Simulation summary

| crystal | symmetry | system | method | shortest S-Cu distance [Å] | displacement of S off the lattice site [Å] |
|---|---|---|---|---|---|
| Cu | Fm-3m | Al-S pair (Al on Cu's site and S on Cu's site), 108-site supercell, 3.72 Å apart, on lattice sites 3.57 Å apart, sharing 4 host neighbours | r²SCAN | 2.50 | 0.11 |